Simulation summary

formula & space group & functional & result \\
\hline
HfTaRh$_6$ & P4/mmm & PET-OMat-S (machine-learned potential) & G$_{Hill}$ 133.5 GPa; Young's modulus E in the Hill approximation 337.6 GPa; elastic modulus C$_{11}$ 438.2 GPa; elastic modulus C$_{12}$ 98.84 GPa; elastic modulus C$_{13}$ 178.3 GPa; elastic modulus C$_{33}$ 366.8 GPa \\
BaSnF4 & P4/mmm & SevenNet-l3i5 (machine-learned potential) & G$_{Hill}$ 20.46 GPa; Young's modulus E in the Hill approximation 55.15 GPa; elastic modulus C$_{11}$ 93.27 GPa; elastic modulus C$_{12}$ 45.51 GPa; elastic modulus C$_{13}$ 42.34 GPa; elastic modulus C$_{33}$ 96.44 GPa \\
Zn$_8$Se$_3$Te$_5$ & P3m1 & PET-OMAD-S (machine-learned potential) & G$_{Hill}$ 24.82 GPa; Young's modulus E in the Hill approximation 64.43 GPa; elastic modulus C$_{11}$ 88.36 GPa; elastic modulus C$_{12}$ 39.81 GPa; elastic modulus C$_{13}$ 29.32 GPa; elastic modulus C$_{33}$ 104.9 GPa \\
HfAg$_2$ & P4/nmm & DFT (LDA) & G$_{Hill}$ 44.41 GPa; Young's modulus E in the Hill approximation 120.8 GPa; elastic modulus C$_{11}$ 189.7 GPa; elastic modulus C$_{12}$ 105.6 GPa; elastic modulus C$_{13}$ 137.1 GPa; elastic modulus C$_{33}$ 159.1 GPa \\
Sn$_2$Pb$_3$Se$_2$Te$_3$ & R3m & PET-OMat-S (machine-learned potential) & G$_{Hill}$ 13.58 GPa; Young's modulus E in the Hill approximation 35.89 GPa; elastic modulus C$_{11}$ 60.34 GPa; elastic modulus C$_{12}$ 24.17 GPa; elastic modulus C$_{13}$ 25.15 GPa; elastic modulus C$_{33}$ 38.29 GPa \\
Na$_2$Zn$_2$GeSn & P$\bar{6}$m2 & hybrid DFT (HSE06) & G$_{Hill}$ 27.70 GPa; Young's modulus E in the Hill approximation 66.74 GPa; elastic modulus C$_{11}$ 110.6 GPa; elastic modulus C$_{12}$ 23.07 GPa; elastic modulus C$_{13}$ 16.47 GPa; elastic modulus C$_{33}$ 42.34 GPa \\
V$_2$NiCu & P4/mmm & MACE-MPA-0 (machine-learned potential) & G$_{Hill}$ 54.35 GPa; Young's modulus E in the Hill approximation 146.0 GPa; elastic modulus C$_{11}$ 258.6 GPa; elastic modulus C$_{12}$ 95.86 GPa; elastic modulus C$_{13}$ 115.2 GPa; elastic modulus C$_{33}$ 229.6 GPa \\
CdZn3TeSSe2 & Amm2 & MACE-MPA-0 (machine-learned potential) & G$_{Hill}$ 18.40 GPa; Young's modulus E in the Hill approximation 48.63 GPa; highest phonon frequency at q = 0 for the cell used in the calculation 237.4 1/cm; energy relative to the composition-weighted average of CdZn$_3$S$_2$Se$_2$ and CdZn$_3$Te$_2$Se$_2$ in their Amm2 forms 58.03 meV atom⁻¹; ν$_{VRH}$ 0.322; longitudinal sound speed in the polycrystalline material 3.733 km/s \\
Ti$_4$Mo$_3$Cu & Pmmm & MACE-MPA-0 (machine-learned potential) & G$_{Hill}$ 35.66 GPa; Young's modulus E in the Hill approximation 98.20 GPa; ν$_{VRH}$ 0.377; longitudinal sound speed in the polycrystalline material 4.991 km/s; transverse sound velocity v$_t$ of the polycrystalline aggregate 2.218 km/s; elastic Debye temperature θ$_D$ 298.6 K \\
MgGeAs$_2$ (magnesium germanium arsenide) & I$\bar{4}$2d & PET-OMAD-S (machine-learned potential) & G$_{Hill}$ 24.57 GPa; Young's modulus E in the Hill approximation 64.14 GPa; elastic modulus C$_{11}$ 82.32 GPa; elastic modulus C$_{12}$ 45.51 GPa; elastic modulus C$_{13}$ 43.42 GPa; elastic modulus C$_{33}$ 68.18 GPa \\
Sc$_4$TiO$_8$ & C2/m & MACE-MPA-0 (machine-learned potential) & G$_{Hill}$ 56.97 GPa; Young's modulus E in the Hill approximation 146.5 GPa; ν$_{VRH}$ 0.286; longitudinal sound speed in the polycrystalline material 7.265 km/s; transverse sound velocity v$_t$ of the polycrystalline aggregate 3.979 km/s; elastic Debye temperature θ$_D$ 567.3 K \\
Ta$_6$GaSi & Pm$\bar{3}$ & PET-OMat-S (machine-learned potential) & G$_{Hill}$ 52.34 GPa; Young's modulus E in the Hill approximation 143.6 GPa; elastic modulus C$_{11}$ 253.1 GPa; elastic modulus C$_{12}$ 152.6 GPa; elastic modulus C$_{44}$ 53.77 GPa; ν$_{VRH}$ 0.371 \\
AuAgCu & I4mm & PET-OMAD-S (machine-learned potential) & G$_{Hill}$ 38.12 GPa; Young's modulus E in the Hill approximation 104.8 GPa; elastic modulus C$_{11}$ 199.4 GPa; elastic modulus C$_{12}$ 100.8 GPa; elastic modulus C$_{13}$ 125.2 GPa; elastic modulus C$_{33}$ 155.8 GPa \\
Ag$_3$Tl$_3$TeSe$_5$ & Cm & PET-MAD-S 1.6 (machine-learned potential) & G$_{Hill}$ 20.05 GPa; Young's modulus E in the Hill approximation 53.90 GPa; highest phonon frequency at q = 0 for the cell used in the calculation 151.5 1/cm; energy relative to the composition-weighted average of AgTlSe$_2$ and AgTlTe$_2$ in their R$\bar{3}$m forms 2.793 meV atom⁻¹; ν$_{VRH}$ 0.344; longitudinal sound speed in the polycrystalline material 3.181 km/s \\
HfCuNiAl & F-43m & SevenNet-l3i5 (machine-learned potential) & G$_{Hill}$ 17.01 GPa; Young's modulus E in the Hill approximation 48.70 GPa; elastic modulus C$_{11}$ 128.3 GPa; elastic modulus C$_{12}$ 113.0 GPa; elastic modulus C$_{44}$ 28.75 GPa; ν$_{VRH}$ 0.431 \\
TiAl$_7$ & Fm$\bar{3}$m & PET-OMat-S (machine-learned potential) & G$_{Hill}$ 40.85 GPa; Young's modulus E in the Hill approximation 106.8 GPa; elastic modulus C$_{11}$ 140.4 GPa; elastic modulus C$_{12}$ 67.90 GPa; elastic modulus C$_{44}$ 44.25 GPa; ν$_{VRH}$ 0.307 \\
ZrTa$_2$TiB$_4$ & Pmm2 & PET-MAD-S 1.6 (machine-learned potential) & G$_{Hill}$ 169.8 GPa; Young's modulus E in the Hill approximation 401.1 GPa; ν$_{VRH}$ 0.181; longitudinal sound speed in the polycrystalline material 6.689 km/s; transverse sound velocity v$_t$ of the polycrystalline aggregate 4.175 km/s; elastic Debye temperature θ$_D$ 605.1 K \\
Ba$_4$SeS$_3$I$_4$ & C2 & PET-OMat-S (machine-learned potential) & G$_{Hill}$ 8.25 GPa; Young's modulus E in the Hill approximation 21.74 GPa; highest phonon frequency at q = 0 for the cell used in the calculation 470.1 1/cm; energy relative to the composition-weighted average of BaSI and BaSeI in their C2/m forms 4.969 meV atom⁻¹; ν$_{VRH}$ 0.318; longitudinal sound speed in the polycrystalline material 2.667 km/s \\
LaTeF & P$\bar{6}$m2 & PET-OMAD-S (machine-learned potential) & G$_{Hill}$ 29.87 GPa; Young's modulus E in the Hill approximation 73.60 GPa; elastic modulus C$_{11}$ 71.31 GPa; elastic modulus C$_{12}$ 40.35 GPa; elastic modulus C$_{13}$ 15.79 GPa; elastic modulus C$_{33}$ 129.0 GPa \\
TaAu$_2$ & P6/mmm & PET-OMAD-S (machine-learned potential) & G$_{Hill}$ 73.28 GPa; Young's modulus E in the Hill approximation 197.2 GPa; elastic modulus C$_{11}$ 345.4 GPa; elastic modulus C$_{12}$ 199.3 GPa; elastic modulus C$_{13}$ 109.7 GPa; elastic modulus C$_{33}$ 387.4 GPa \\
RbAg$_2$RhF$_6$ & R$\bar{3}$ & WC & G$_{Hill}$ 14.55 GPa; Young's modulus E in the Hill approximation 39.59 GPa; elastic modulus C$_{11}$ 78.67 GPa; elastic modulus C$_{12}$ 51.47 GPa; elastic modulus C$_{13}$ 34.77 GPa \\
AgTi4 & I4/mmm & EAM (force field) & G$_{Hill}$ 31.57 GPa; Young's modulus E in the Hill approximation 85.51 GPa; elastic modulus C$_{11}$ 159.0 GPa; elastic modulus C$_{12}$ 47.91 GPa; elastic modulus C$_{13}$ 86.55 GPa; elastic modulus C$_{33}$ 120.1 GPa \\
Ta$_2$SiGe & P2/m & PET-OMAD-S (machine-learned potential) & G$_{Hill}$ 58.89 GPa; Young's modulus E in the Hill approximation 158.8 GPa; ν$_{VRH}$ 0.349; longitudinal sound speed in the polycrystalline material 4.589 km/s; transverse sound velocity v$_t$ of the polycrystalline aggregate 2.212 km/s; elastic Debye temperature θ$_D$ 294.1 K \\
TiZrSn$_2$As$_2$ & P4mm & PET-MAD-S 1.6 (machine-learned potential) & G$_{Hill}$ 32.72 GPa; Young's modulus E in the Hill approximation 88.65 GPa; elastic modulus C$_{11}$ 168.4 GPa; elastic modulus C$_{12}$ 96.94 GPa; elastic modulus C$_{13}$ 56.51 GPa; elastic modulus C$_{33}$ 163.5 GPa \\